Formula, Symmetry, Functional, a-axis length [Å], b lattice parameter [Å], Cell parameter along the c axis [Å], Mass per unit volume [g/cm^3], Mean distance to the closest neighbouring atom [Å]
Zr3SiN, Cmcm, r2SCAN, 3.464, 11.15, 8.604, 6.314, 2.367